Calculated properties

Compound & Symmetry & Case & Theory & Remark & Result \\
\hline
Cu1 Pd12 Pt1 V2 & #139 & - & r2SCAN & - & DOS near E$_F$ (about ±0.4 eV) 0.934 states/eV per atom \\
CuMnLi$_{14}$O$_9$ & No. 143 & - & PET-OMat-S (machine-learned potential) & - & Hill shear modulus 38.91 GPa; Young's modulus E in the Hill approximation 100.1 GPa; highest Gamma-point phonon wavenumber of the calculated cell 641.4 cm-1; excess enthalpy over a mechanical mixture of P-3 Li$_{14}$Mn$_2$O$_9$ and P-3 Li$_{14}$Cu$_2$O$_9$ 3.985 meV/atom; Hill-averaged Poisson ratio 0.286; aggregate compressional wave velocity V$_P$ 7.164 km s⁻¹ \\
W$_3$NbS$_7$Se & No. 156 & antimony at the sulfur position (Sb$_\text{S}$) (site 6 of 7), 1/21 substitution & r2SCAN+D3(BJ) & - & DOS near E$_F$ (about ±0.4 eV) 0.340 states/eV per atom \\
AlGa$_2$Fe$_6$ & No. 12 & - & r2SCAN+rVV10 & - & DOS near E$_F$ (about ±0.4 eV) 0.392 states/eV per atom; spin polarization near the Fermi level -31.41 %; largest on-site spin moment 2.720 μ_B \\
Y$_4$O$_2$IBr$_3$ & No. 8 & - & rev-vdW-DF2 & - & DOS near E$_F$ (about ±0.4 eV) 0.520 states/eV per atom; excess enthalpy over a mechanical mixture of C2/m Y$_2$OBr$_2$ and C2/m Y$_2$OI$_2$ 2.974 meV/atom \\
AlGaZn$_2$Ca & No. 119 & indium at the zinc position (In$_\text{Zn}$), 1/10 substitution & r2SCAN & - & substitution energy E$_{sub}$ 0.21 eV \\
Bi$_2$NiTi$_4$ & No. 140 & - & r2SCAN & - & E$_{form}$ -0.34 eV per atom \\
Co$_5$Ir$_2$ & No. 12 & - & MACE-MPA-0 (machine-learned potential) & without LO-TO splitting & highest phonon wavenumber at q = 0 (without LO–TO splitting) 207 cm-1 \\
Ba4SiGe & R-3m & (11-20) surface, 8.3 Å film & r2SCAN & - & mean nearest-neighbor separation 3.377 angstrom; film thickness t from the outermost nuclear positions 5.585 angstrom; minimum atomic pair distance r$_{min}$ 3.335 angstrom \\
ReAgKBrCl$_5$ & No. 1 & - & MACE-MPA-0 (machine-learned potential) & - & E$_{form}$ -0.99 eV per atom \\
beta-moly disilicide & - & magnesium at the silicon position (Mg$_\text{Si}$), 1/18 substitution & PET-OMat-S (machine-learned potential) & - & substitution energy E$_{sub}$ 0.73 eV \\
Sc2Mn3Ge & P63/mmc & (10-10) surface, 12.7 Å film & PBEsol & - & mean nearest-neighbor separation 2.450 angstrom; film thickness t from the outermost nuclear positions 11.45 angstrom; minimum atomic pair distance r$_{min}$ 2.016 angstrom \\
Ba$_4$SSe$_3$ (11-20) & No. 166 & d$_{slab}$ = 11.5 Å & SOGGA & - & electron affinity 2.24 eV \\
AlNiPtCo (11-20) & No. 160 & d$_{slab}$ = 5.4 Å & PBEsol & - & surface energy 1.90 J/m^2 \\
Ni$_2$PdCo$_3$ (11-20) & No. 156 & d$_{slab}$ = 7.6 Å & r2SCAN & - & work function Φ 4.30 eV \\
ZnCdS$_2$ (110) & No. 33 & d$_{slab}$ = 10.3 Å & HISS & - & calculated E$_g$^dir 3.131 eV \\
CrMgRbF$_6$ & No. 149 & - & SevenNet-0 (machine-learned potential) & - & bulk modulus K 31 GPa \\
Ag$_3$NO$_3$Se & No. 161 & germanium at the nitrogen position (Ge$_\text{N}$), 1/4 substitution & r2SCAN & - & calculated largest eigenvalue gap in the neighborhood of the Fermi level 0.526 eV; calculated HOMO-LUMO energy gap ΔE$_{HL}$ 0.000 eV \\
dittmarite-type KH$_2$CoPO$_5$ & - & arsenic at the phosphorus position (As$_\text{P}$), 1/4 substitution & rMS-RPBEl & - & net spin magnetic moment per cell 12 μ_B; largest on-site spin moment 2.713 μ_B \\
AlGaNiRu & No. 47 & neutral nickel-on-aluminum antisite defect (Ni$_\text{Al}$), 32-site supercell, all Δμ = 0 relative to the elemental phases & r2SCAN & - & E$_f$ 1.66 eV \\
Na$_2$KCsTe$_2$ (10-10) & No. 164 & d$_{slab}$ = 13.9 Å & PBEsol & - & VBM depth below vacuum 4.05 eV \\
Pd$_4$W (001) & No. 87 & d$_{slab}$ = 5.7 Å & HSE06 & doubtful: it includes the strain energy of another functional's geometry & surface energy 2.07 J/m^2 \\
Sb$_2$SeTe$_2$ & No. 62 & neutral antimony-on-selenium antisite defect (Sb$_\text{Se}$), supercell size: 40 atoms & PBEsol & - & average outward movement of the atoms coordinating the defect site 0.081 angstrom; maximum atomic displacement in the host lattice 0.171 angstrom \\
YInSe2 & R-3m & Ba substituting for Y, 1 in 7 & LDA & doubtful: it includes the strain energy of another functional's geometry & substitution energy E$_{sub}$ 1.07 eV \\